crystal  space group  system  theory  volume [Å³ per atom]
MnFe2PdNi2  Pmmm, no. 47  P = 4.5 GPa  DFT (PBEsol)  11.4
hafnium tritelluride  Cmcm, no. 63  -  rev-vdW-DF2  29.1
HfSn3S7Se  R3m  -0.8% biaxial strain in the (0001) plane  DFT (PBEsol)  23.1
double perovskite Ba2MgUO6  -  -  DFT (PBEsol)  14.5
Ga5AlP4As2  Cm  -  PET-OMat-S (machine-learned potential)  21.8
CdHg2S3  Cc, no. 9  -  GAM  27.7
VRu3  Imm2, no. 44  -  PET-OMat-S (machine-learned potential)  13.7
Ba2Sc2S5  Ima2  -  PET-OMAD-S (machine-learned potential)  26.6